Simulation summary

| Formula | Space group | Case | Method | Remark | Calculated band gap [eV] | observed |
|---|---|---|---|---|---|---|
| hexagonal Ge2Sb2Te5 | P-3m1 | -2% uniaxial strain along [11-20] | rev-vdW-DF2 | doubtful: the gap is so narrow that the bands may be crossed or inverted | 0.1 | unstrained Ge2Sb2Te5 (hexagonal, P-3m1): optical gap = 0.5 eV |
| tetragonal PbSnSr2O6 | P4/mmm | external pressure of 6 GPa | GGA-PBE | - | 0.0 | - |
| orthorhombic MgLiPO4 | Pnma | - | HSEsol | - | 7.4 | - |
| monoclinic Ge2HfN4 | Cc | biaxially strained by +1.5% in the (100) plane | B3LYP | - | 3.0 | - |